DFT results

* tetragonal Al3 Ba1 Pt1 in I4mm: r2SCAN Pt–Al nearest-neighbor distance 2.57 Å, Ba–Al nearest-neighbor distance 3.37 Å
* KNaPaTe3 in P21/m: r2SCAN+rVV10 effective mass of electrons 40.00 mₑ
* C15H18Cl2S2 in C2/c: r2SCAN with spin–orbit coupling r2SCAN+SOC band gap 3.61 eV
* orthorhombic Mo4 V1 W4 in Fmmm: r2SCAN principal component of the electric field gradient at the vanadium site 0.70 ×10²¹ V/m², quadrupole asymmetry parameter for vanadium 0.33, magnitude of the V quadrupole coupling constant 0.883 MHz, highest V NQR frequency 0.187 MHz, principal component of the electric field gradient at the molybdenum site 0.87 ×10²¹ V/m², quadrupole asymmetry parameter for molybdenum 0.46